Calculated properties

Formula; Space group; Theory; Density of states within about 0.4 eV of the Fermi level [states/eV per atom]
TaW3Se8; Pmm2; GFN1-xTB (tight binding); 0.288